DFT results

We ran DFT-PBEsol on BaNiSn(110) surface (space group P2$_1$3) (9.7 Å film) and found that its DOS within ~0.2 eV of E$_F$ is 0.547 states/eV per atom.
When Zr$_2$PdS$_4$ (space group I4$_1$/amd) is calculated with r2SCANh, the computed largest energy gap near the Fermi level is 0.254 eV and the computed energy gap between occupied and unoccupied states is 0.254 eV.
When MgTaIr$_2$(110) surface (space group P4/mmm) (8.5 Å film) is calculated with PET-OMAD-S (machine-learned potential), the surface energy is 2.40 J m⁻².
When the (100) surface of MnFeSn4 (space group I422) (12.9 Å film) is calculated with DFT (LDA), the DOS within ~0.2 eV of E$_F$ is 0.772 states/eV per atom, the spin polarisation near the Fermi level is -37.64 % and the maximum spin magnetic moment on a single atom is 2.907 μ_B.
When the point defect $\mathrm{P_{As}}$ (site 3 of 6) in ordered In$_{0.5}$Ga$_{1.5}$BAs$_3$ (space group Pm) (1 in 12) is calculated with WC, the DOS within ~0.4 eV of E$_F$ is 0.038 states/eV per atom.
We ran DFT-r2SCAN on BeCd4Te5 (space group Imm2) and found that its mean atomic volume is 32.4 Å³ per atom.
When MgSc$_3$In (space group Cmcm) is calculated with DFT-r2SCAN, the formation energy from the elements is -0.29 eV/atom.
We ran DFT-PBEsol on Al7P3As4 (space group R3m) and found that its computed largest energy gap near the Fermi level is 1.245 eV and its computed energy gap between occupied and unoccupied states is 1.245 eV.
When TaNiPt (space group Pmmn) is calculated with DFT-PBEsol, the mean atomic volume is 14.3 Å³ per atom.
We ran DFT-PBEsol on Fe$_4$Pd$_4$Ni$_5$(100) surface (space group I4/m) (9.4 Å film) and found that its ⟨d$_{NN}$⟩ is 2.437 Å, its film thickness (nucleus to nucleus) is 8.419 Å and its closest atom–atom distance is 2.330 Å.
When LiLaC2N4 (space group P21/m) is calculated with DFT-r2SCAN, the a is 5.428 Å, the unit-cell edge length b is 3.783 Å and the length of lattice vector c is 10.15 Å.
When Pd substituting for Se (site 3 of 3) in HfSe3 (space group P21/m) (1 in 24) is calculated with r2SCAN+rVV10, the a is 5.390 Å, the unit-cell edge length b is 3.713 Å, the length of lattice vector c is 9.444 Å, the average nearest-neighbor distance at the 4-coordinate dopant site is 2.809 Å and the relative variation of the volume per atom is -0.745 %.